Within r²SCAN with HSE06 band edges, a film of Ir$_{3}$La on a-ZrO$_{2}$ (remark: a learned potential made the glass; doubtful) is found to have a Schottky barrier height for holes of 4.068 eV.

Within r²SCAN+rVV10, the Cd(0001)–C-terminated tungsten carbide-type WC(0001) interface is found to have a W$_{sep}$ of 2.06 J/m2, an adhesion work (no more than twice the surface energy of the metal) of 0.92 J/m2, a Young–Dupré contact angle of 0 deg and an interfacial distance of 2.00 Å.

Within r2SCAN meta-GGA, Mg replacing Al, Ga or In at the interface of In$_{0.5}$Al$_{0.5}$As grown on (001) In$_{0.5}$Ga$_{0.5}$As (1.44·10¹⁴ at./cm²) is found to have a ΔE vs. main interface site (Al site, In$_{0.5}$Al$_{0.5}$As atomic layer 1) of 0.05 eV, an E$_{rel}$ (In site, In$_{0.5}$Al$_{0.5}$As interior, main interface site = 0) of 0.19 eV and an E$_{rel}$ (Al site, In$_{0.5}$Al$_{0.5}$As interior, main interface site = 0) of 0.11 eV.

In0.375Al0.0625Ga0.5625As/GaAs on GaAs(001) was studied in HSE06+SOC, where its E$_{c}$(GaAs) - E$_{c}$(In$_{0.375}$Al$_{0.0625}$Ga$_{0.5625}$As) equals 0.250 eV, its E$_{v}$(In$_{0.375}$Al$_{0.0625}$Ga$_{0.5625}$As) - E$_{v}$(GaAs) equals 0.125 eV, its calculated energy gap of In$_{0.375}$Al$_{0.0625}$Ga$_{0.5625}$As equals 0.930 eV and its calculated energy gap of GaAs equals 1.304 eV.

cubic Co$_{2}$FeSi(110) on a cubic HoMg(110) substrate was studied in r²SCAN+rVV10, where its W$_{sep}$ equals 3.44 J/m2, its shortest interfacial contact distance equals 2.69 Å and its Φ(Co$_{2}$FeSi) − Φ(HoMg) equals 1.25 eV.

a bilayer of TiTeSe$_{4}$ was studied in r²SCAN+rVV10, where its normal traction–separation stiffness equals 52.2 GPa/nm, its interlayer shear stiffness equals 16.7 GPa/nm and its spacing between the closest atomic planes of the two layers equals 2.939 Å.

Within r²SCAN with HSE06 band edges, a film of NiSb on a-SiO$_{2}$ (remark: a learned potential made the glass; doubtful) is found to have a Schottky barrier height for holes of 4.654 eV.

Within r²SCAN with HSE06 band edges, the Zr/6H-SiC(000-1) contact (remark: this method failed its lab check) is found to have a Schottky barrier height for electrons of 0.77 eV and a Schottky barrier height for holes of 2.14 eV.

Within r²SCAN+rVV10, cubic Ra(110) on a W(110) (Im-3m) substrate is found to have a W$_{sep}$ of 1.78 J/m2, a shortest interfacial contact distance of 3.10 Å and a Φ(Ra) − Φ(W) of -2.64 eV.

Within r²SCAN+rVV10, cubic TiN(100) on a trigonal CaI$_{2}$(0001) substrate is found to have a shortest interfacial contact distance of 3.40 Å and an interfacial dipole energy of -0.05 eV.

Within r2SCAN meta-GGA, the Pt$_{3}$In/CdTe(110) contact is found to have an interface energy per unit area of 0.75 J/m2.

the Ta$_{3}$B$_{4}$/ZnO(10-10) contact was studied in r2SCAN meta-GGA, where its interface energy per unit area equals 1.99 J/m2.

monolayer SnS$_{2}$ stacked on monolayer WSe$_{2}$ was studied in r²SCAN+rVV10 with HSE06 band edges, where its E$_{c}$(SnS$_{2}$) - E$_{c}$(WSe$_{2}$) equals -1.350 eV.

Within r²SCAN+rVV10 with HSE06 band edges, P63/mmc MoSe2(0001) on Ibam SiS2(010) is found to have an E$_{v}$(MoSe$_{2}$) - E$_{v}$(SiS$_{2}$) of 1.64 eV and an E$_{c}$(MoSe$_{2}$) - E$_{c}$(SiS$_{2}$) of -0.83 eV.

Within r²SCAN with HSE06 band edges, the TaV$_{2}$/CdS(000-1) contact (remark: this method failed its lab check) is found to have a Schottky barrier height for electrons of 0.28 eV and a Schottky barrier height for holes of 1.88 eV.

InP/CdS on InP(110) was studied in HSE06+SOC (remark: this method failed a lab check: barrier for electrons), where its E$_{c}$(CdS) - E$_{c}$(InP) equals -0.207 eV. Measurements on the interface of CdS with InP find a conduction band offset of 0.56 eV (in size, p-InP on N-CdS, C-V intercept).